[DFT (PBEsol)] WZnN2 (space group P63/mmc, No. 194) (remark: without LO-TO splitting): highest phonon wavenumber at q = 0 (without LO–TO splitting) = 728 cm^-1
[MACE-MPA-0 (machine-learned potential)] MnCuRb2Cl6 (space group P-3m1, No. 164) (remark: without LO-TO splitting): highest phonon wavenumber at q = 0 (without LO–TO splitting) = 247 cm^-1
[MACE-MPA-0 (machine-learned potential)] V2TaTiO6 (space group R3, No. 146) (remark: without LO-TO splitting): highest phonon wavenumber at q = 0 (without LO–TO splitting) = 565 cm^-1
[MACE-MPA-0 (machine-learned potential)] Cd3SbBr3 (space group Pm, No. 6) (remark: without LO-TO splitting): highest phonon wavenumber at q = 0 (without LO–TO splitting) = 177 cm^-1